Computed values

With rev-vdW-DF2, we obtain for VPtSe2Te2 (P2/m) an avg. NN distance at the V site (6 neighbors) of 2.598 angstrom.
With GGA-PBEsol, we obtain for TaVO4 (tantalum vanadium oxide) (P21/c) an avg. NN distance at the V site (6 neighbors) of 1.997 angstrom.
With GGA-PBE, we obtain for Ta3VO10 (Pm) an avg. NN distance at the V site (6 neighbors) of 1.952 angstrom.
With DFT-LDA, we obtain for V2W3C2N3 (Pm) an avg. NN distance at the V site (6 neighbors) of 2.096 angstrom.